Simulation summary

Ta3WRu (space group Cmcm), (1 1 0) face / r²SCAN / surface energy 3.2 J/m2
Mn3Fe9Co (space group P1), (011) surface / r²SCAN / surface energy 2.5 J/m2
NiAs-type TiAs, (10-12) face / PBEsol / surface energy 1.6 J/m2
Ga2GeS (space group I-42d), (110) surface / r²SCAN / surface energy 0.7 J/m2
SrPt2Zn4 (space group P42/mnm), (1 1 1) face / r²SCAN / surface energy 1.1 J/m2
NaAg7Cr8Hf8S32 (space group Fmm2), (1 0 1) face / r²SCAN / surface energy 0.7 J/m2
Mo8ClF47 (space group I4mm), (3 1 0) face / r2SCAN+rVV10 (remark: perhaps lowered by a distortion) / surface energy 0.0 J/m2
Ta3In (space group Pm-3n), (1 0 0) face / r²SCAN / surface energy 2.1 J/m2
Nb2Pd3Se8 (space group Pbam), (1 2 0) face / r2SCAN+rVV10 / surface energy 0.4 J/m2
Ba3O (space group Cmme), (0 1 1) face / LDA / surface energy 0.3 J/m2
SrIn3 (space group P63/mmc), (0001) surface / r2SCAN+rVV10 / surface energy 0.8 J/m2
In2SnTe (space group P4/nmm), (2 1 0) face / r²SCAN (remark: perhaps lowered by a distortion) / surface energy 0.2 J/m2
Ca2LaGeN (space group P4/mmm), (1 1 0) face / r²SCAN / surface energy 0.8 J/m2
VSe5 (space group P-1), (0 1 1) face / r2SCAN+rVV10 / surface energy 0.2 J/m2
Ra3Bi2O8 (space group R-3m), (11-20) face / r²SCAN / surface energy 0.7 J/m2
4H-SnS2 (space group P63mc), (10-10) surface / r2SCAN+rVV10 / surface energy 0.6 J/m2